Calculated properties

amorphous In-Ga-Sn-Zn oxide (In:Ga:Sn:Zn = 2:1:1:2) was studied in r²SCAN (remark: a learned potential made the glass; not checked against measurements), where its O coordination number distribution, CN = 3 equals 41 %, its O coordination number distribution, CN = 4 equals 58 % and its O coordination number distribution, CN = 5 equals 1 %. amorphous indium-gallium-zinc oxide with a cation ratio of In:Ga:Zn = 4:1:1 was studied in r²SCAN (remark: a learned potential made the glass), where its O coordination number distribution, CN = 3 equals 37 %, its O coordination number distribution, CN = 4 equals 62 % and its O coordination number distribution, CN = 5 equals 1 %. amorphous In-Zn-O (In:Zn = 1:5) was studied in r²SCAN (remark: a learned potential made the glass), where its O coordination number distribution, CN = 3 equals 6 %, its O coordination number distribution, CN = 4 equals 89 % and its O coordination number distribution, CN = 5 equals 5 %. amorphous indium-gallium-zinc oxide with a cation ratio of In:Ga:Zn = 10:1:1 was studied in r²SCAN (remark: a learned potential made the glass), where its O coordination number distribution, CN = 3 equals 36 %, its O coordination number distribution, CN = 4 equals 64 % and its O coordination number distribution, CN = 5 equals 0 %. amorphous In-Zn-O (In:Zn = 1:3) was studied in r²SCAN (remark: a learned potential made the glass), where its O coordination number distribution, CN = 3 equals 8 %, its O coordination number distribution, CN = 4 equals 87 % and its O coordination number distribution, CN = 5 equals 4 %. amorphous indium-gallium-zinc oxide with a cation ratio of In:Ga:Zn = 2:2:1 was studied in r²SCAN (remark: a learned potential made the glass), where its O coordination number distribution, CN = 3 equals 60 %, its O coordination number distribution, CN = 4 equals 40 % and its O coordination number distribution, CN = 5 equals 1 %.